Compound & Symmetry & System & Functional & Remark & Substitution energy E$_{sub}$ [eV] \\
\hline
MoCu$_{3}$Te$_{4}$ & #215 & P substituting for Te ($\mathrm{P_{Te}}$), substituted fraction x = 1/16 & PET-MAD-S 1.6 (machine-learned potential) & - & 0.08 \\
Au$_{2}$Ag$_{3}$ & #139 & In substituting for Ag ($\mathrm{In_{Ag}}$) (next to 8 Ag and 4 Au), substituted fraction x = 1/15 & MACE-MPA-0 (machine-learned potential) & - & -0.32 \\
chalcostibite copper antimony disulphide & - & Au substituting for Sb ($\mathrm{Au_{Sb}}$), substituted fraction x = 1/8 & PBEsol & doubtful & 1.31 \\
titanium monosulphide & #187 & Re substituting for Ti ($\mathrm{Re_{Ti}}$), substituted fraction x = 1/18 & SCAN+rVV10 & doubtful: it includes the strain energy of another functional's geometry & 4.28 \\
AuZnGe & #216 & Cd substituting for Au ($\mathrm{Cd_{Au}}$), substituted fraction x = 1/8 & r2SCAN+rVV10 & doubtful: it includes the strain energy of another functional's geometry & 0.92 \\
TiHf$_{5}$NbC$_{7}$ & #8 & B substituting for C ($\mathrm{B_{C}}$) (site 2 of 7), substituted fraction x = 1/21 & HSE06 & - & 0.93 \\
copper(I) dicyanamide & #63 & Sn substituting for Cu ($\mathrm{Sn_{Cu}}$), substituted fraction x = 1/6 & r2SCAN+D3(BJ) & - & 1.44 \\
CsCdZn$_{3}$As$_{3}$ & #25 & Ga substituting for Zn ($\mathrm{Ga_{Zn}}$) (site 2 of 3), substituted fraction x = 1/12 & HSE06 & doubtful: it includes the strain energy of another functional's geometry & 0.54 \\
LaNi$_{2}$Ga & #166 & Fe substituting for Ni ($\mathrm{Fe_{Ni}}$), substituted fraction x = 1/16 & SevenNet-0 (machine-learned potential) & - & 0.93 \\
Ti$_{3}$Cu$_{4}$Al & #25 & Ge substituting for Al ($\mathrm{Ge_{Al}}$), substituted fraction x = 1/4 & PET-OMat-S (machine-learned potential) & - & 0.14 \\
delafossite silver indium oxide & #166 & Te substituting for In ($\mathrm{Te_{In}}$), substituted fraction x = 1/7 & LDA & doubtful: it includes the strain energy of another functional's geometry & 3.07 \\
ordered ZnSnP$_{0.5}$Sb$_{1.5}$ & #5 & In substituting for Sn ($\mathrm{In_{Sn}}$), substituted fraction x = 1/8 & r2SCAN & - & -0.13 \\
NaTl$_{2}$AlF$_{6}$ & #225 & Hg substituting for Tl ($\mathrm{Hg_{Tl}}$), substituted fraction x = 1/8 & LDA & doubtful: it includes the strain energy of another functional's geometry & 2.49 \\
LaPd$_{2}$Ga & #166 & In substituting for Ga ($\mathrm{In_{Ga}}$), substituted fraction x = 1/8 & PBEsol & - & 0.37 \\
ordered SnS$_{0.8}$Se$_{1.2}$ & #156 & In substituting for Sn ($\mathrm{In_{Sn}}$) (site 4 of 5), substituted fraction x = 1/15 & r2SCAN+D3(BJ) & - & 0.45 \\
La$_{10}$Ge$_{3}$As$_{3}$ & #189 & Ga substituting for Ge ($\mathrm{Ga_{Ge}}$), substituted fraction x = 1/6 & rev-vdW-DF2 & doubtful: it includes the strain energy of another functional's geometry & 0.81 \\
Sc$_{4}$IrPt$_{2}$Zn & #166 & Mg substituting for Sc ($\mathrm{Mg_{Sc}}$) (8-fold site), substituted fraction x = 1/16 & MACE-MPA-0 (machine-learned potential) & - & 0.62 \\
Cr3Si-type Ti$_{3}$Pt & - & Fe substituting for Ti ($\mathrm{Fe_{Ti}}$), substituted fraction x = 1/24 & PBEsol & - & 0.07 \\
ordered Sc$_{0.25}$In$_{0.25}$Ga$_{0.5}$N & #12 & Cd substituting for Ga ($\mathrm{Cd_{Ga}}$), substituted fraction x = 1/8 & vdW-DF-C09 & doubtful: it includes the strain energy of another functional's geometry & 2.21 \\
zircon scandium orthovanadate & - & Li substituting for Sc ($\mathrm{Li_{Sc}}$), substituted fraction x = 1/6 & PBEsol & - & 9.00 \\
Hf$_{2}$Ge & #140 & Al substituting for Ge ($\mathrm{Al_{Ge}}$), substituted fraction x = 1/8 & AM05 & doubtful: it includes the strain energy of another functional's geometry & 1.21 \\
ilmenite-type ZnSnO3 & R-3 & Ag substituting for Sn, 1 in 8 & PBEsol & - & 6.12 \\
monoclinic lithium barium orthophosphate & - & N substituting for O ($\mathrm{N_{O}}$) (site 2 of 4), substituted fraction x = 1/24 & PBEsol & - & 5.31 \\
RbTlI$_{2}$ & #160 & Cd substituting for Tl ($\mathrm{Cd_{Tl}}$), substituted fraction x = 1/7 & PBEsol & - & 1.40 \\
rhombohedral dibismuth tritelluride & #166 & As substituting for Te ($\mathrm{As_{Te}}$) (3-fold site), substituted fraction x = 1/21 & rev-vdW-DF2 & doubtful: it includes the strain energy of another functional's geometry & 0.98 \\
Sc$_{5}$ZrRh$_{6}$ & #12 & Ag substituting for Rh ($\mathrm{Ag_{Rh}}$) (next to 6 Sc and 2 Zr), substituted fraction x = 1/18 & BEEF-vdW & doubtful: it includes the strain energy of another functional's geometry & 1.89 \\
Sc$_{3}$GaCN & #164 & Cd substituting for Ga ($\mathrm{Cd_{Ga}}$), substituted fraction x = 1/6 & PBEsol & - & 0.48 \\
ZrMo$_{2}$VS$_{8}$ & #25 & Cl substituting for S ($\mathrm{Cl_{S}}$) (next to 2 Mo and 1 V), substituted fraction x = 1/16 & r2SCAN+D3(BJ) & - & -0.46 \\
MgAu$_{5}$As & #123 & Ag substituting for Au ($\mathrm{Ag_{Au}}$) (10-fold site), substituted fraction x = 1/20 & r2SCAN & - & 0.02 \\
ordered Mg$_{0.25}$Cd$_{0.5}$Zn$_{0.25}$O & #8 & Al substituting for Mg ($\mathrm{Al_{Mg}}$) (site 1 of 2), substituted fraction x = 1/4 & rMS-RPBEl & doubtful: it includes the strain energy of another functional's geometry & -1.01 \\
SrCuAs & #194 & Zn substituting for Cu ($\mathrm{Zn_{Cu}}$), substituted fraction x = 1/8 & HSE06 & doubtful: it includes the strain energy of another functional's geometry & 0.80 \\
Ga$_{4}$As$_{3}$Bi & #5 & Al substituting for Ga ($\mathrm{Al_{Ga}}$) (next to 2 As and 2 Bi), substituted fraction x = 1/24 & HSE06 & doubtful: it includes the strain energy of another functional's geometry & -0.13 \\